DFT results

Q: What does SevenNet-l3i5+D3(BJ) (machine-learned potential) give for Mg2Hg2Se3Te in P3m1 (+2% equibiaxial strain in (0001)) (remark: without LO-TO splitting)?
A: The highest zone-center phonon frequency is 282 cm⁻¹.

Q: What does SevenNet-0 (machine-learned potential) give for Fe3As2 in P-3m1 (in the Ru3As2 lattice) (remark: without LO-TO splitting)?
A: The highest zone-center phonon frequency is 211 cm⁻¹.